Q: What does PBEsol give for Cd3Mg2Se5 [R3m] (remark: doubtful)?
A: The total (electronic + ionic) dielectric constant is 9.4.

Q: What does PBEsol give for ordered AlP0.4As0.2Sb0.4 [R3m, no. 160]?
A: The E_f is -0.30 eV atom⁻¹.

Task: estimate the r2SCAN result for PbGe3Si8 [P3m1, no. 156].
Answer: DOS within ~0.4 eV of E_F 0.090 states/eV per atom

Task: estimate the HSE06 result for MgTi5 [P-6m2, no. 187] (at 10 GPa).
Answer: theoretical bandgap energy 0.00 eV

Task: estimate the MEAM (force field) result for α′-CoFe (-1.2% biaxial strain in the (110) plane) (remark: without LO-TO splitting).
Answer: highest-frequency Γ mode without LO–TO splitting 310 cm⁻¹

Q: What does rev-vdW-DF2 give for MgAl2Te4 [R-3m, no. 166]?
A: The C13 is 10.44 GPa, the C33 is 41.26 GPa, the C44 is 9.57 GPa and the polycrystalline Poisson's ratio ν (Hill average) is 0.274.

Task: estimate the HSE06 result for CuGeAs2 [I-42d, no. 122].
Answer: E_f 0.01 eV atom⁻¹

Task: estimate the WC result for PdTe [R3m, no. 160].
Answer: DOS within ~0.2 eV of E_F 0.463 states/eV per atom

Task: estimate the LDA result for Co7Al [Fm-3m, no. 225] (+0.75% uniaxial strain along [001]).
Answer: magnetic moment per atom 1.16 μB per atom

Q: What does PBE0-1/3 give for Ag2HgSnS3Se [Cm, no. 8] (+2% uniaxial strain along [010], other dimensions held)?
A: The theoretical bandgap energy is 1.98 eV.

Task: estimate the PET-OMat-S+D3(BJ) (machine-learned potential) result for Al5BN6 [P31m, no. 157] (+1% uniaxial strain along [0001]).
Answer: E_strain 1.098 meV/atom and uniaxial tensile stress (negative in compression) 3.699 GPa

Q: What does r2SCAN give for Li2CaOS [P4/mmm, no. 123]?
A: The E_f is -2.14 eV atom⁻¹.

Q: What does HSE03 give for NbMo5 [Cmmm, no. 65]?
A: The DOS within ~0.2 eV of E_F is 0.459 states/eV per atom, the arithmetic mean of the Voigt and Reuss shear moduli is 129.5 GPa, the aggregate Young's modulus Y (VRH) is 334.8 GPa, the polycrystalline Poisson's ratio ν (Hill average) is 0.292, the longitudinal acoustic velocity (polycrystalline average) is 6.628 km s⁻¹ and the polycrystalline transverse sound velocity is 3.591 km s⁻¹.

Q: What does SG4 give for LiAgGa2S4 [I-4, no. 82] (remark: doubtful: it includes the strain energy of another functional's geometry)?
A: The E_f is -0.72 eV atom⁻¹.

Task: estimate the PBEsol result for Cs2TeICl5 [I4mm, no. 107] (remark: doubtful: the cell and its end members may not have kept one structure).
Answer: mixing enthalpy with respect to Fm-3m Cs2TeI6 and Fm-3m Cs2TeCl6 14.78 meV/atom

Q: What does PBEsol give for ordered Ga0.5Al0.5BAsP [Pm, no. 6]?
A: The volume per atom is 16.8 Å^3/atom.

Q: What does PBEsol give for Sr2SbI [R-3m]?
A: The C13 is 15.92 GPa, the C33 is 32.22 GPa, the C44 is 15.57 GPa, the polycrystalline Poisson's ratio ν (Hill average) is 0.253, the longitudinal acoustic velocity (polycrystalline average) is 3.086 km s⁻¹ and the polycrystalline transverse sound velocity is 1.774 km s⁻¹.

Q: What does PBEsol give for GaAl2P3 [P63mc, no. 186] (remark: without LO-TO splitting)?
A: The highest-frequency Γ mode without LO–TO splitting is 473 cm⁻¹.

Q: What does r2SCAN give for CaNiF6 [R-3, no. 148]?
A: The volume per atom is 12.8 Å^3/atom.

Q: What does HSE12s give for LaAl3 [Pmmn, no. 59]?
A: The volume per atom is 22.1 Å^3/atom.

Q: What does SevenNet-l3i5 (machine-learned potential) give for NiPtAl2 [P4/mmm, no. 123] (-1.6% uniaxial strain along [001]) (remark: doubtful: it relaxed to a cell whose proportions differ from the given one's by over 8%; without LO-TO splitting)?
A: The highest-frequency Γ mode without LO–TO splitting is 333 cm⁻¹.

Task: estimate the r²SCAN+SOC result for ordered MgS0.5Te0.5 [R3m, no. 160] (+4.5% shear strain between [1-100] and [0001]).
Answer: E_strain 2.349 meV/atom and τ 0.611 GPa

Task: estimate the BEEF-vdW result for CoCu2SiSe4 [I-42m, no. 121] (remark: not the ground state).
Answer: E_f -0.23 eV atom⁻¹

Task: estimate the PBEsol result for Cs2LiScCl6 [P-3m1, no. 164] (remark: without LO-TO splitting).
Answer: highest-frequency Γ mode without LO–TO splitting 402 cm⁻¹